Calculations on cubic LiZnSb with DFT (r2SCAN) yield an incompressibility of 51 GPa.
With r2SCAN+rVV10, we obtain for Sr5O4 (space group P4/nmm) an incompressibility of 61 GPa.
Calculations on BaSrCuGaO3Se (space group P4/nmm) with r2SCAN+rVV10 yield an incompressibility of 97 GPa.
With DFT (r2SCAN), we obtain for Mo6Ni16Si7 (space group Fm-3m) an incompressibility of 238 GPa.